First-principles data

PtPdSi (space group #119), nickel dopant on a palladium site, 1 out of 8 | PBE | energy of substitution: 0.33 eV
ordered Ga0.25Al0.75As (space group #6), indium dopant on a gallium site, 1 out of 4 | PET-MAD-S 1.6 (machine-learned potential) | energy of substitution: 0.19 eV
ordered In0.5Al1.5O3 (space group #146), zinc dopant on an indium site, 1 out of 4 | PBEsol | energy of substitution: 1.98 eV
WSSe, bromine dopant on a sulfur site in a sheet, 1 out of 12 | PET-OMat-S (machine-learned potential) | energy of substitution: 1.16 eV
luzonite AlGa3As4 (space group P-43m), Sn substituting for Ga, 1 in 12 | PBEsol | energy of substitution: 1.32 eV
platinum disulfide (space group #164), phosphorus dopant on a sulfur site, doped at 1 in 18, biaxially strained by -0.8% in the (0001) plane | r2SCAN (remark: doubtful: it includes the strain energy of another functional's geometry) | energy of substitution: 0.71 eV
BST50 (space group #38), nickel dopant on a titanium site, 1 out of 8 | r2SCAN | energy of substitution: 8.58 eV
tetragonal γ-lithium aluminate, magnesium dopant on a lithium site, 1 out of 8 | PBE (remark: doubtful: it includes the strain energy of another functional's geometry) | energy of substitution: 2.04 eV